DFT results

crystal & space group & case & theory & remark & result \\
\hline
Hf2CrMn & Fm-3m & - & GGA-PBEsol & without LO-TO splitting & top zone-centre optical mode 194 1/cm \\
Cd$_8$S$_6$TeSe & Pm, No. 6 & - & r²SCAN & - & hole eff. mass (directional harmonic avg.) 0.387 mₑ; median optical transition energy E$_{med}$ 5.723 eV \\
Si2C3 & C2/m & -1% uniaxial strain along [100] & r²SCAN & - & volume per atom 9.9 Å3/atom \\
Bi$_3$SbO$_2$S$_4$ & Cm, No. 8 & - & r²SCAN & - & cell parameter a 11.15 angstrom; lattice parameter b 4.106 angstrom; lattice parameter c 10.58 angstrom; density 6.361 g/cm³; mean NN distance 2.387 angstrom; conventional-cell β 101.4 ° \\
C2H8ClNOPb & P-1 & - & HSE06+D3(BJ) & - & volume per atom 12.9 Å3/atom \\
HfSbTe$_4$ & C2, No. 5 & - & r2SCAN+D3(BJ) & - & volume per atom 32.1 Å3/atom \\
ZrTiN2 & P2/m & - & r2SCAN+D3(BJ)-ATM & - & calculated VBM–CBM gap 0.00 eV \\
BAlN$_2$ & Pca2$_1$, No. 29 & - & PBE0 & - & calculated min. direct gap 6.753 eV \\